First-principles data

CuPN2 [I-42d, No. 122]
functional: r²SCAN+rVV10
density: 5.35 g/cm³
energy above competing phases: -14 meV/atom
cohesive energy: 4.64 eV/atom

Sm4Co3Ga16 [P4/mmm, No. 123]
functional: r2SCAN
density: 7.78 g/cm³
energy above competing phases: -4 meV/atom
states at Fermi level: 0.17 per eV per atom

Cu2B2SeS3 [C2]
functional: r2SCAN
density: 4.57 g/cm³
energy above competing phases: 21 meV/atom
cohesive energy: 4.32 eV/atom

Fe6CoGe [R-3m, No. 166]
functional: r2SCAN
density: 8.21 g/cm³
energy above competing phases: 27 meV/atom
cohesive energy: 4.65 eV/atom
states at Fermi level: 0.46 per eV per atom

osarsite (OsAsS) [P2_1/c, No. 14]
functional: r2SCAN
density: 10.03 g/cm³
energy above competing phases: -50 meV/atom
cohesive energy: 5.09 eV/atom
experimental value: density 10.03 g/cm³ (arsenopyrite type, 298 K, X-ray density)

Hf2TiC2 [C2/m, No. 12]
functional: r2SCAN
density: 10.16 g/cm³
energy above competing phases: 50 meV/atom
cohesive energy: 7.40 eV/atom
states at Fermi level: 0.33 per eV per atom

Li2Ni3RhO8 [C2/m, No. 12]
functional: r²SCAN+U
density: 5.11 g/cm³
energy above competing phases: 16 meV/atom

Sr3CrN3 [P6_3/m, No. 176]
functional: r2SCAN
density: 4.33 g/cm³
energy above competing phases: -44 meV/atom
cohesive energy: 4.30 eV/atom
states at Fermi level: 0.12 per eV per atom

MnGa2 [P4/mmm]
functional: r2SCAN
density: 6.69 g/cm³
energy above competing phases: 24 meV/atom
cohesive energy: 3.12 eV/atom
states at Fermi level: 0.37 per eV per atom

LaMg2Ni9 [R-3m, No. 166]
functional: r2SCAN
density: 7.39 g/cm³
energy above competing phases: 8 meV/atom
cohesive energy: 4.30 eV/atom
states at Fermi level: 0.67 per eV per atom
experimental value: density 7.11 g/cm³

FeCo5Ga4 [R-3m, No. 166]
functional: r2SCAN
density: 9.01 g/cm³
energy above competing phases: 13 meV/atom
cohesive energy: 4.17 eV/atom
states at Fermi level: 0.29 per eV per atom

Ni2O(PO4) [Pnma, No. 62]
functional: r2SCAN
density: 4.65 g/cm³
energy above competing phases: 16 meV/atom
cohesive energy: 5.06 eV/atom
states at Fermi level: 0.08 per eV per atom

Ba3HfNb4O15 [P4bm]
functional: r²SCAN+rVV10
density: 6.20 g/cm³
energy above competing phases: 29 meV/atom
cohesive energy: 6.89 eV/atom

FeCoGe2 [P2_1, No. 4]
functional: r2SCAN
density: 8.67 g/cm³
energy above competing phases: 151 meV/atom
cohesive energy: 4.25 eV/atom
states at Fermi level: 0.43 per eV per atom

CaB2C2 [I4/mcm, No. 140]
functional: r2SCAN
density: 2.70 g/cm³
energy above competing phases: -71 meV/atom
cohesive energy: 6.37 eV/atom

BaFe2P2 [I4/mmm], no spin
functional: r2SCAN
density: 5.82 g/cm³
cohesive energy: 4.36 eV/atom
states at Fermi level: 0.501 per eV per atom